Calculated properties

At the DFT (r2SCAN) level, Rh3Li2B2 (Pbam) shows a mean interband ε″ (800–2500 nm) of 24. According to DFT (r2SCAN), NbOF3 (P212121) has a bulk modulus divided by modulus of rigidity of 1.22, a longitudinal elastic wave velocity (vl) of 4.19 km s⁻¹, a S-wave velocity VS of 2.62 km s⁻¹, an average sound velocity of 2.88 km s⁻¹, a θD of 362 K and a κph,min of 0.93 W/m·K. At the r2SCAN+rVV10 level, C11H13FN2O5 (P-1) shows a bulk modulus divided by modulus of rigidity of 2.11, a longitudinal elastic wave velocity (vl) of 4.34 km s⁻¹, a S-wave velocity VS of 2.34 km s⁻¹, an average sound velocity of 2.61 km s⁻¹, a θD of 380 K and a κph,min of 1.2 W/m·K. According to DFT (r2SCAN), Sc4CNS2 (P-3m1) has a L* (CIELAB colour) of 64, a CIELAB a* of 1, a CIE 1976 b* coordinate of 0.00 and a chroma (C*ab) of 1. According to hybrid DFT (HSE06), C4H7K3O12P2 (P-1) has a calculated direct band gap of 6.90 eV and a calculated Eg (with SOC) of 6.87 eV. At the DFT (r2SCAN) level, Sr2Ir(OH)8 (P21/c) shows a μ_Ir of 0.50 μB. At the r2SCAN+SOC level, Cd3As2O8 (P21/c) shows a valence-band spin splitting of 0.00 meV, a valence-band linear Rashba/Dresselhaus spin-splitting coefficient of 0.00 eV Å, a spin splitting ΔCB of 0.00 meV and a conduction-band spin-splitting constant α of 0.00 eV Å. According to DFT (r2SCAN), Sr2Ca(AsO4)2 (R-3m) has a magnitude of the Ca quadrupole coupling constant of 4.41 MHz, a Ca NQR frequency ν_NQR (highest line) of 0.945 MHz, a Vzz at the As nucleus of -2.30 ×10²¹ V/m², an arsenic electric field gradient (EFG) asymmetry parameter of 0.00, a magnitude of the As quadrupole coupling constant of 17.3 MHz and an As NQR frequency ν_NQR (highest line) of 8.64 MHz.